DFT results

Within GGA-PBEsol, a germanium atom occupying a gallium lattice site (Ge_Ga) (site 1 of 2) in ordered Ga₁.₅Al₀.₅NP [Amm2] (1 of 18 replaced) is found to have a substitution energy E_sub of 0.82 eV.

Within GGA-PBEsol, Zn substituting for Li (site 2 of 2) in Li2CaHfF8 [I-4] (1 in 4) is found to have a cell spin magnetic moment of 1 Bohr magnetons and a largest on-site spin moment of 0.272 Bohr magnetons.

Ga6Al2N5P3 [Pm] was studied in r2SCAN meta-GGA, where its a-axis lattice constant equals 5.914 angstrom, its length of lattice vector b equals 3.414 angstrom and its lattice parameter c equals 11.18 angstrom.

Within SevenNet-0 (machine-learned potential), Cs₂CuMnCl₆ [I4/mmm] is found to have a K0 of 16 GPa.

Within GGA-PBEsol, BaBeAsH [P3m1] is found to have a volume of 17.9 Å³/atom.

Within GGA-PBEsol, a neutral Mg vacancy in SrMg2Ir4Si4 [I-42m] (33-atom cell, from the pure elements) is found to have a defect formation energy of 2.14 eV.

A neutral titanium vacancy (V_Ti) (site 1 of 2) in ScTi₃ [Pmmn] (32-site supercell) was studied in r2SCAN meta-GGA, where its mean outward displacement of first-shell atoms from the defect site equals 0.017 angstrom and its maximum displacement of a host atom from its unrelaxed position equals 0.108 angstrom.

Within PET-OMat-S (machine-learned potential), MgNiSi [P4/nmm] is found to have an elastic modulus C44 of 35.66 GPa, a Poisson's ratio νH in the Hill approximation of 0.316, a speed of sound (longitudinal, polycrystalline) of 5.848 km/s, an isotropic aggregate VS of 3.030 km/s and a θD from elastic constants of 407.4 K.

Within MACE-MPA-0 (machine-learned potential), Ba substituting for Ca in CaHfPd6 [P4/mmm] (1 in 4) is found to have a substitution energy E_sub of 1.41 eV.

A gallium atom occupying an antimony lattice site (Ga_Sb) in La₂YSb₂ [P4/mbm] (1 of 16 replaced) was studied in r2SCAN meta-GGA, where its a-axis lattice constant equals 8.441 angstrom, its lattice parameter c equals 4.452 angstrom, its average bond length at the dopant site (9 nearest neighbors) equals 3.279 angstrom and its ΔV_atom/V_atom equals -0.536 %.

Li₃AlGa₂O₆(010) [Cm] (d_slab = 13.8 Å) was studied in v2-sregTM, where its theoretical minimum direct energy gap equals 1.851 eV.

Within PET-MAD-S 1.6 (machine-learned potential), Mg3La3Cu3As2P4 [Cm] is found to have a volume of 21.2 Å³/atom.

Within GGA-PBEsol, Pb₃CdSeTe₃(010) [Cm] (d_slab = 4.4 Å) is found to have a specific surface energy of 0.23 J/m2.

A gallium atom occupying a mercury lattice site (Ga_Hg) in HgGeSe [P3m1] (with 11.1% gallium) was studied in r2SCAN meta-GGA, where its D(E) averaged from about 0.4 eV below to about 0.4 eV above EF equals 0.170 states/eV per atom.

Within HSE03, a substitutional Br impurity at the As site (6-fold site) in WAs₂ [C2/m] (x_Br = 12.5%) is found to have a D(E) averaged from about 0.4 eV below to about 0.4 eV above EF of 0.328 states/eV per atom.

A sheet of Mo₂VSe₅Te [Cm] (1L nanosheet) was studied in BEEF-vdW, where its largest on-site spin moment equals 0.709 Bohr magnetons.

Co substituting for Cu in 2H-CuAlO2 [P63/mmc] (1 in 8) was studied in TASK, where its cell spin magnetic moment equals 2 Bohr magnetons and its largest on-site spin moment equals 2.158 Bohr magnetons.

Nb₇Ir₆ [R3̄m] was studied in r2SCAN meta-GGA, where its a-axis lattice constant equals 5.275 angstrom and its lattice parameter c equals 26.65 angstrom.

A neutral Al vacancy (12-fold site) in V2Al3 [C2/m] (30-atom cell, V-rich) was studied in HSE06 hybrid DFT (remark: doubtful: it includes the strain energy of another functional's geometry), where its defect formation energy equals 2.21 eV.

Within DFT-LDA, a neutral Se-on-Te antisite (site 1 of 4) in Hf3Zr2Se6Te4 [P3m1] (45-atom cell, from the pure elements) (remark: doubtful: it includes the strain energy of another functional's geometry) is found to have a defect formation energy of -0.70 eV.

Within r2SCAN+SOC, Y₆PAs₅ [C2/m] is found to have a D(E) averaged from about 0.4 eV below to about 0.4 eV above EF of 0.079 states/eV per atom.

Within GW (G₀W₀@PBEsol), SrZnOTe [P6₃mc] is found to have a theoretical largest energy gap near the Fermi level of 2.956 eV and a theoretical energy separation between the highest filled and lowest empty states of 2.956 eV.

A phosphorus atom occupying a boron lattice site (P_B) in hR24-WB₃ (1 of 24 replaced) was studied in DFT-LDA (remark: doubtful: it includes the strain energy of another functional's geometry), where its substitution energy E_sub equals 2.66 eV.

Within optB88-vdW, Sc₅Bi₄Te [I4/m] is found to have a D(E) averaged from about 0.4 eV below to about 0.4 eV above EF of 0.404 states/eV per atom.